| Formula | System | Functional | Remark | Result |
|---|---|---|---|---|
| adsorbed CO2 on tetragonal WSi2(112) (Si termination, 12.9 O/nm² preadsorbed) | 1.24 nm² cell | rev-vdW-DF2 | the surface itself rearranges; the layer rearranges into a higher form than its reference, and a lower one may exist; may include a further rebuilding of the surface | net Bader charge on the adsorbate -1.61 e; work function change on adsorption 0.22 eV; highest harmonic wavenumber of the adsorbate 1263 cm-1 |
| Ru(CH3C(CH)CHC(CH2)CH3) adsorbed on Ru(10-15) precovered with 13.3 O per nm² | 1.35 nm² cell | rev-vdW-DF2 | the layer rearranges into a higher form than its reference, and a lower one may exist; the search may have missed a lower arrangement of the layer | net Bader charge on the adsorbate 1.36 e; work function change on adsorption -1.90 eV; highest harmonic wavenumber of the adsorbate 3121 cm-1 |
| CF3C(O)CHC(CF2)OH on the (001) face of Al/Cu-terminated η2-CuAl in the b < c < a setting | - | rev-vdW-DF2 | some starts fell apart, so it may be short-lived | net Bader charge on the adsorbate -2.43 e; work function change on adsorption (one adsorbate per 1.48 nm²) 0.83 eV; highest harmonic wavenumber of the adsorbate 3120 cm-1 |
| NH2 adsorbed on Rh(111) precovered with 1.3 hfac per nm² | 1.57 nm² cell, hfac: hexafluoroacetylacetonate | rev-vdW-DF2 | - | net Bader charge on the adsorbate -0.16 e; work function change on adsorption -0.17 eV; highest harmonic wavenumber of the adsorbate 3417 cm-1 |